Calculated properties

1. trigonal Ca2Au2PSb (11-20) in P3m1, 4.4 Å thick film: rev-vdW-DF2 (remark: doubtful: it includes the strain energy of another functional's geometry) specific surface energy 0.8 J m-2
2. IrSbTe in P213, (001) surface, 12.8 Å film: SCAN (remark: doubtful: it includes the strain energy of another functional's geometry) specific surface energy 1.2 J m-2
3. tetragonal AuCu3Al2 (0 0 1) in I4_1/amd, 17.2 Å thick film: EAM (force field) specific surface energy 1.2 J m-2
4. monoclinic Ni3Cu (0 1 0) in C2/m, 4.9 Å thick film: r²SCAN specific surface energy 2.4 J m-2